## OH-terminated amorphous SiO₂ (4.1 OH nm⁻²), reaction O-H* + RuO4 → O-RuO3(OH)* at a full inhibitor layer of acetic acid (bound by AcOH + OH* → C2H3O2* + H2O; 3.4 per nm²), surface cell area 1.45 nm²
r2SCAN+rVV10 results
remark: not checked against measurements; one patch of a glass that a learned potential made; the slab has a lower form
transition-state energy (relative to the separated reactants): 1.18 eV
activation barrier (from the adsorbed state): 1.78 eV
shift of the transition-state energy by the inhibitor (inhibited less uninhibited surface, each at its best site): 0.55 eV
reaction energy (from the separated reactants to the adsorbed products): 0.99 eV

## amorphous Si3N4 with 4.3 NH2 and 4.3 NH per nm², reaction Mo(MeCp)(CO)2(NO) → Mo(MeCp)(CO)(NO)* + CO (Mo(MeCp)(CO)2(NO) = dicarbonyl(methylcyclopentadienyl)(nitrosyl)molybdenum) at a full inhibitor layer of acetic acid (bound by AcOH + NH2* → C2H3O2* + NH3; 4.3 per nm²), less one molecule per cell,, 1.16 nm² cell
ωB97M-V//r2SCAN+rVV10 results
remark: not checked against measurements; its edge-sharing tetrahedra may be unusually reactive; one patch of a glass that a learned potential made; the slab has a lower form
transition-state energy (relative to the separated reactants): 0.75 eV
activation barrier (from the adsorbed state): 1.73 eV
shift of the transition-state energy by the inhibitor (inhibited less uninhibited surface, each at its best site): 0.56 eV
reaction energy (from the separated reactants to the adsorbed products): 0.01 eV
reaction energy (from the separated reactants to the separated products): 0.18 eV

## amorphous Al2O3 with 7.2 OH per nm², reaction O-H* + HfCl4 → O-HfCl3* + HCl at a full inhibitor layer of ethanol (bound by EtOH + OH* → C2H5O* + H2O; 5.4 per nm²), 1.11 nm² cell
ωB97M-V//r2SCAN+rVV10 results
remark: not checked against measurements; one patch of a glass that a learned potential made; the slab has a lower form
transition-state energy (relative to the separated reactants): -0.23 eV
activation barrier (from the adsorbed state): 0.95 eV
shift of the transition-state energy by the inhibitor (inhibited less uninhibited surface, each at its best site): 1.69 eV
reaction energy (from the separated reactants to the adsorbed products): -0.28 eV
reaction energy (from the separated reactants to the separated products): -0.25 eV

## bare W(110) slab, reaction C7H5O* + H2O → benzaldehyde + OH* at a full inhibitor layer of benzaldehyde (bound by benzaldehyde → C7H5O* + ½ H2; 2.0 per nm²), surface cell area 1.48 nm²
optB88-vdW//r2SCAN+rVV10 results
remark: r2SCAN+rVV10 missed its lab check on layers' densities and losses
transition-state energy (relative to the separated reactants): 0.06 eV
reaction energy (from the separated reactants to the adsorbed products): -1.24 eV
reaction energy (from the separated reactants to the separated products): 2.79 eV
reaction energy (from the separated reactants to the separated products, with the surface annealed): 2.49 eV
desorption energy of the gaseous product: 4.03 eV

## bare TiN(100), reaction Mo(PhEt)2 → C16H19Mo* + H* (by C-H scission, on the surface's metal atoms; Mo(PhEt)2 = bis(ethylbenzene)molybdenum) at a full inhibitor layer of trimethoxy(propyl)silane (bound by Si(nPr)(OMe)3 → SiC5H13O2* + CH3O*; 1.7 per nm²), less one molecule per cell,, 1.78 nm² cell
r2SCAN+rVV10 results
remark: not checked against measurements; an unconfirmed saddle; its electronic state is in doubt
transition-state energy (relative to the separated reactants): 0.25 eV
activation barrier (from the adsorbed state): 1.23 eV
shift of the transition-state energy by the inhibitor (inhibited less uninhibited surface, each at its best site): 0.31 eV

## bare Ru(0001) slab, reaction HfCl4 → HfCl3* + Cl* at a full inhibitor layer of aniline (bound by aniline → C6H6N* + ½ H2; 1.9 per nm²), less one molecule per cell,, surface cell area 1.57 nm²
r2SCAN+rVV10 results
remark: not checked against measurements
transition-state energy (relative to the separated reactants): -2.85 eV
activation barrier (from the adsorbed state): 0.60 eV
shift of the transition-state energy by the inhibitor (inhibited less uninhibited surface, each at its best site): -0.03 eV
reaction energy (from the separated reactants to the adsorbed products): -3.00 eV

## amorphous HfO2 with 6.7 OH per nm², reaction [C4H4N]* + HfCl4 → Cl* + [C4H4N]HfCl3 at a full inhibitor layer of pyrrole (bound by pyrrole + OH* → C4H4N* + H2O; 3.3 per nm²), 1.19 nm² cell
r2SCAN+rVV10 results
remark: not checked against measurements; from a constrained structure, not a true saddle; one patch of a glass that a learned potential made; the products lie above the transition state
transition-state energy (relative to the separated reactants): -0.48 eV